DFT results

Compound	Space group	Functional	CIE 1976 lightness	CIELAB red-green coordinate a*	CIELAB b* (+ yellow, − blue)	CIE 1976 a,b chroma
Ba3Ca2Mg7	R-3m	DFT (r2SCAN)	81	0.00	0.00	1
rhombohedral GaZn₂MgLa₄	R3̄m	DFT (r2SCAN)	83	-5	5	7